## Al$_{4}$GeO$_{8}$ (C2/m, #12)
r²SCAN results
electronic permittivity by r2SCAN: 3.02

## CdSiAsP (I212121)
r²SCAN results
electronic permittivity by r2SCAN: 10.37

## Nb$_{2}$O$_{2}$(Se$_{2}$O$_{5}$)(SeO$_{3}$)$_{2}$ (Pc, #7)
r²SCAN results
electronic permittivity by r2SCAN: 4.37

## Ag$_{2}$HgSiTe$_{3}$S (Cm, #8)
r²SCAN results
electronic permittivity by r2SCAN: 9.74

## Sr$_{6}$P$_{3}$N (R-3, #148)
r²SCAN results
electronic permittivity by r2SCAN: 5.92

## Ca$_{2}$Bi$_{10}$O$_{17}$ (P1, #1)
r²SCAN results
electronic permittivity by r2SCAN: 5.40

## 6H-Ba$_{3}$SrTa$_{2}$O$_{9}$
r²SCAN results
electronic permittivity by r2SCAN: 3.71

## Mg$_{8}$Zn$_{3}$GeTe$_{12}$ (P1, #1)
r²SCAN results
electronic permittivity by r2SCAN: 6.10

## Zn$_{2}$GaO$_{2}$N (Cmc2$_{1}$, #36)
r²SCAN results
electronic permittivity by r2SCAN: 4.67

## CsCuZrSe$_{3}$ (Cmcm, #63)
r²SCAN results
electronic permittivity by r2SCAN: 8.31

## AgAl$_{5}$S$_{8}$ (F-43m, #216)
r²SCAN results
electronic permittivity by r2SCAN: 5.95

## Cu$_{2}$Ga$_{2}$Te$_{3}$S (C2, #5)
r²SCAN results
electronic permittivity by r2SCAN: 10.79